First-principles data

formula  space group  case  functional  remark  result
short-circuited Pt(001)/BaTiO3(001)/Pt(001) capacitor with a tetragonal P4mm film  -  TiO2-terminated film, 17 cation planes, fcc Pt electrodes clamped to the film lattice, abrupt monodomain model, top interface with a full layer of Sn on the outermost cation sites, polarization pointing into the top interface, layers counted from the bottom one  r²SCAN+rVV10  not checked against measurements  DOS(E_F) of cation plane 13 0.00033 per eV per cation; DOS(E_F) of cation plane 14 0.00033 per eV per cation; DOS(E_F) of cation plane 15 0.0096 per eV per cation; DOS(E_F) of cation plane 16 0.017 per eV per cation; DOS(E_F) of cation plane 17 0.086 per eV per cation
ruthenium  #194  defect pair of interstitial nitrogen and off-center fluorine substituting for ruthenium, supercell size: 96 sites  PBEsol on rescaled r²SCAN geometries  not checked against measurements; may include binding to the vacancy beside F; the interaction reaches far, so further shells and periodic images may matter; only an order of magnitude, with no vibrational entropy  log₁₀ K_eq for the pairing reaction X + Y ⇌ XY at 100 °C (dilute limit, concentrations normalized per host atom) 18.1; log₁₀ K_eq for the pairing reaction X + Y ⇌ XY at 400 °C (dilute limit, concentrations normalized per host atom) 10.3
α-cristobalite SiO2(101) slab bearing 4.9 single silanols (≡Si-OH) per square nanometer of surface  -  gain peak (mostly the O-H stretch of hydrogen-bonded OH bonded to Si; the lower in wavenumber of 2 such) in the infrared difference spectrum (after less before, reacting groups only, field normal to the surface, 20 cm-1 line width) of the step O-HfCl3* + glycol → O-HfCl2(OCH2CH2OH)* + HCl (earlier: HfCl4 binds at O-H and loses Cl as HCl), 1.6 nm² per periodic cell  r²SCAN+rVV10  such values missed their lab check in r2SCAN+rVV10; the product may have lower forms  harmonic wavenumber 3261 cm-1
glassy ZnSnO3  -  reaction Zn-O + H2 → Zn-H + H-O of one molecule with one Zn-O bond, one site chosen for a low-lying TS, bond length 2.07 Å, attacked Zn neighbors: 4 O, leaving O neighbors: 3 Zn + 1 Sn, angles to the bond: 97°, 111°, 125°  r²SCAN+rVV10  this method missed its lab check on reaction energies; a learned potential made the glass; the search is unsure in glasses with a metal; reducing the cations instead may be far more favourable; includes a lasting rearrangement of the glass  energy of the product minus that of the free molecule plus the empty glass 0.54 eV
splitting in aqueous solution, by the F⁻ anion with the NH4⁺ cation, of the Si–N bond in the SiH(OH)2-NHSiH3 cluster used to model silicon nitride  -  1 M pre-complexed etchant, +3 explicit H2O, associative route  DLPNO-CCSD(T)/CBS//B3LYP-D4 plus ωB97M-V/SMD solvation  this method missed its lab check  Gibbs energy ΔG of the post-reactive complex relative to the reactants at infinite separation (25 °C) -8.0 kJ mol⁻¹
clean (0001) surface of Co  -  reaction WF5* → WF4* + F* (further dissociation; following WF6 → WF5* + F*; the grafted W is bonded to five Co of the surface), in-plane supercell area 0.84 nm²  r²SCAN+rVV10  -  R(W-F) in the transition-state geometry, bond broken 2.53 Å; lower bound on the size of the imaginary frequency along the reaction coordinate at the TS 121 cm-1
hydroxylated wurtzite ZnO(0001) with 5.6 bridging OH/nm²  -  reaction OH* + H2S → SH* + H2O (surface group's replacement), in-plane supercell area 1.08 nm²  rev-vdW-DF2//r²SCAN+rVV10  not checked against measurements; a barrierless path may exist; a higher saddle may lie on the way; the polar slab has an unscreened field; the product isn't quite the equation's; the saddle covers only a later part of the step  reaction barrier referenced to the starting point of the path 0.35 eV; apparent barrier referenced to separated reactants -1.28 eV
amorphous In-Ga oxide (In:Ga = 2:1)  -  In atom (bonded to 6 O; 2.75 Å from the defect) at interstitial H (charge +1; as a hydroxyl; nearest metals In at 2.3 Å, In at 2.6 Å, In at 2.7 Å, In at 2.7 Å and Ga at 3.0 Å)  r2SCAN  not checked against measurements; a learned potential made the glass; without the cell's charged background, about 0.2 eV higher per unit of positive charge; with the core hole its sign may differ  In 1s XPS binding energy shift (initial-state approximation) referenced to the mean of all In sites in the defect-free film 0.39 eV; initial-state In 1s core-level binding energy shift relative to the same atom in the defect-free structure 0.13 eV
amorphous Ga-Zn-O with Ga:Zn = 2:1  -  O atom (bonded to 2 Ga and 1 Zn at 1.84 to 1.94 Å) (the 2nd highest in coupling of 3 such), pristine, quenched model 5  r2SCAN  such values missed their lab check; a learned potential made the glass  electric quadrupole coupling constant C_Q of the O-17 nucleus 4.68 MHz; asymmetry parameter of the nuclear quadrupole interaction 0.34
uncoated NiAl(110) substrate  -  ordered monolayer of the phosphonic acid C6H2F5O3P (R-PO(OH)2 → RPO3H* + ½ H2, R = pentafluorophenyl), molecules packed at 4.33 per nm², 2 to a cell  optB88-vdW on rev-vdW-DF2 geometries  not checked against measurements  per-molecule reaction energy ΔE_r (from the uncoated surface and gaseous reactant, ΔE_r < 0 favorable) -2.83 eV
glassy WO3  -  reaction W-O + H2S → W-SH + H-O of one molecule with one W-O bond, site selected as typical, W–O distance 1.93 Å, first shell of 6 O for the attacked W and 2 W for the leaving O, W–O–W = 109°  r²SCAN+rVV10  a learned potential made the glass; its cells are open ones, with large voids; the attacked bond doesn't fully break; a higher saddle may lie on the way  zero-point energy correction to the transition-state energy relative to the free gas and the empty glass 0.00 eV
α-Al2O3  R-3c  Mo on Al's site, net spin 1 μB at charge -2 and 0 μB at charge -3  HSE06  such values missed their lab check  luminescence band width at 0 K for capture of a hole by the defect with charge -3 0.71 eV